Computed values

crystal; space group; system; functional; electron-phonon resistivity at 300 K [μΩ·cm]
Hf2VAu intermetallic; P4/mmm; keeping the Ti2VAu lattice; DFT-PBEsol; 22.4
yttrium indium nitride (Y3InN); Pm-3m; +2.25% biaxial strain parallel to (001); DFT-PBEsol; 25.6
IrPt3 intermetallic; Pmmm; -; DFT-PBEsol; 13.2
CaLuS2; P63/mmc; -; DFT-r2SCAN; 26.6